Computed values

Crystal  Case  Functional  Remark  N↑ − N↓ in the atom's Voronoi cell [electrons]
monoclinic HfO₂  Au-on-Hf substitution, charge 0, spin 1/2, about C1 symmetry, nucleus: Hf with 7 O at 2.04 to 2.26 Å, 2.1 Å from the atom with the most spin  DD-PBE0 on HSE06 geometries  this charge is never the stable one  -0.007
Si-I  As substitutional complexed with a Pt substitutional, charge -1, spin 1, about C3v symmetry, nucleus: Si with 4 Si at 2.36 Å, 7.69 Å from the atom with the most spin, mean of 6 alike  PBEsol on HSE06 geometries  the ground state is unsure; sensitive to the k-mesh  0.016